Simulation summary

Formula & System & Functional & Remark & Result \\
\hline
Co_6 on fully CH$_{3}$-terminated Si(111) (one CH$_{3}$ on each top Si atom) & most stable isomer not lying flat on the surface & r²SCAN+rVV10 & - & shortest Co-Co bond length in the cluster 2.26 Å; min. distance to a surface hydrogen atom 2.06 Å; Σq_Bader over the cluster atoms 0.08 e; net spin magnetization of the cluster by Hirshfeld partitioning 13.8 Bohr magnetons; adhesion energy relative to the free cluster frozen in its supported geometry (positive = bound) 0.70 eV \\
3-atom Co cluster on the Cu(111) surface & most stable of the structures adsorbed flat & r²SCAN+rVV10 & - & shortest Co-Co bond length in the cluster 2.38 Å; min. distance to a surface copper atom 2.36 Å; Σq_Bader over the cluster atoms 0.39 e; net spin magnetization of the cluster by Hirshfeld partitioning 6.3 Bohr magnetons; adhesion energy relative to the free cluster frozen in its supported geometry (positive = bound) 6.19 eV \\
a 5-atom Co cluster on monolayer WS2 & lowest flat-lying form & r²SCAN+rVV10 & the flat form isn't level & shortest Co-Co bond length in the cluster 2.27 Å; min. distance to a surface sulfur atom 2.06 Å; Σq_Bader over the cluster atoms 1.09 e; net spin magnetization of the cluster by Hirshfeld partitioning 9.1 Bohr magnetons; adhesion energy relative to the free cluster frozen in its supported geometry (positive = bound) 3.84 eV \\
Co_2 cluster on the clean W-terminated WC(0001) surface & most stable of the structures adsorbed flat & r²SCAN+rVV10 & - & shortest Co-Co bond length in the cluster 2.80 Å; min. distance to a surface tungsten atom 2.45 Å; Σq_Bader over the cluster atoms -0.44 e; net spin magnetization of the cluster by Hirshfeld partitioning 3.8 Bohr magnetons; adhesion energy relative to the free cluster frozen in its supported geometry (positive = bound) 7.35 eV \\